Computed values

Crystal & Space group & System & Theory & Remark & Result \\
\hline
monoclinic Mg₂ZrS₂O₂ & #8 & - & DFT-PBEsol & - & hole mass (harmonic mean over directions) 0.647 m_e; shear modulus (Hill average) 30.76 GPa; Young's modulus (Hill average) 82.41 GPa; highest zone-centre vibration of the computed cell 578.8 cm⁻¹; energy of mixing from Mg2ZrO4 and Mg2ZrS4 in the C2/m structure 76.29 meV/atom; Poisson's ratio (Hill average) 0.340 \\
tetragonal ZrVRu₂ & #123 & - & DFT-PBEsol & - & elastic Debye temperature 333.7 K \\
γ'-MoC & P63/mmc & at 8 GPa & PET-OMat-S (machine-learned potential) & - & volume 10 Å³/atom \\
orthorhombic CdZnTe₂ & #25 & - & evGW@r²SCAN & - & theoretical band gap 2.0 eV \\
wurtz-stannite Ag₂CdSiS₄ & - & - & DFT-PBEsol & - & volume 21 Å³/atom \\
monoclinic Zn₃CdO₂S₂ & #5 & - & DFT-HSE06 & - & theoretical band gap 2.1 eV \\
hexagonal Ca₂AuCuP₂ & #187 & biaxially strained by -0.5% in the (101̄0) plane & LAK & - & density of states within about 0.2 eV of the Fermi level 0.144 states/eV per atom \\
Pd2CuAl & I4/mmm & - & PET-OMat-S (machine-learned potential) & - & bulk modulus 158 GPa \\
cubic BaSrIrNiO₆ & #216 & - & rMGGAC & doubtful & hole mass (harmonic mean over directions) 2.024 m_e \\
cubic TiRhAs & #216 & - & optB88-vdW & - & formation energy -0.9 eV/atom \\
trigonal CaLaPd₂As₂ & #164 & +2.4% [112̄0] uniaxial strain & DFT-HSE06 & doubtful & energy relative to the unstrained cell 4.155 meV/atom \\
Cu2ZnSnS4 & I-4 & - & DD-r²SCANH & - & theoretical smallest direct gap 1.180 eV \\
tetragonal LaTiRh₂Zn & #119 & at the lattice parameters of LaTiPt₂Zn & DFT-r2SCAN & - & lowest optical phonon at the zone centre (negative if imaginary) 75.64 cm⁻¹ \\
cubic Co₄Al₅Si₃ & #215 & - & DFT (LDA) & - & volume 13 Å³/atom \\
orthorhombic CdZnSeTe & #25 & biaxially strained by +3% in the (001) plane & DFT-r2SCAN & - & energy relative to the unstrained cell 7.897 meV/atom; mean in-plane stress, positive in tension 1.523 GPa \\
HfRu2Ti & P4/mmm & - & rSCAN & doubtful & mean Fermi velocity 6.966 10⁵ m/s \\